{"compound": "Ti2Co2Pd(100) surface", "space_group": "P4/mbm, No. 127", "system": "10.1 Å film", "method": "r²SCAN+rVV10", "DOS within ~0.2 eV of EF [states/eV per atom]": 0.952}
{"compound": "PdNi2Sn4(110) surface", "space_group": "C2/m, No. 12", "system": "7.8 Å film", "method": "DFT (r2SCAN)", "DOS within ~0.2 eV of EF [states/eV per atom]": 0.587}
{"compound": "Ir4Ni(100) surface", "space_group": "I4/m, No. 87", "system": "14.9 Å film", "method": "vdW-DF-cx", "DOS within ~0.2 eV of EF [states/eV per atom]": 1.314}
{"compound": "YZnNiGe2(100) surface", "space_group": "I-4m2, No. 119", "system": "4.0 Å film", "method": "HISS", "remark": "doubtful", "DOS within ~0.2 eV of EF [states/eV per atom]": 0.169}